[DFT-r2SCAN] 4H-silicon carbide, complex of F in an interstitial position and O in an interstitial position, 4H polytype, +1 charge state, C site with 4 Si neighbors at 1.88–1.90 Å (remark: such values missed their lab check): initial-state C 1s binding-energy shift from the perfect crystal (one atom 1.0 Å from the defect's centre) = 4.26 eV, initial-state Si 2p binding-energy shift from the perfect crystal (one atom 1.6 Å from the defect's centre) = 1.47 eV, initial-state Si 2p binding-energy shift from the perfect crystal (mean over 2 atoms 2.4 Å from the defect's centre) = 0.33 eV, initial-state C 1s binding-energy shift from the perfect crystal (mean over 2 atoms 2.5 Å from the defect's centre) = 0.29 eV, initial-state Si 2p binding-energy shift from the perfect crystal (one atom 2.7 Å from the defect's centre) = 1.15 eV, initial-state C 1s binding-energy shift from the perfect crystal (mean over 3 atoms 3.0 Å from the defect's centre) = 0.30 eV
[DFT-r2SCAN] cubic diamond (carbon), complex of Al at a substitutional site and a C vacancy, defect charge of -3 (remark: such values missed their lab check): initial-state C 1s binding-energy shift from the perfect crystal (mean over 6 atoms 2.0 Å from the defect's centre) = -4.89 eV, initial-state C 1s binding-energy shift from the perfect crystal (mean over 9 atoms 2.7 Å from the defect's centre) = -2.55 eV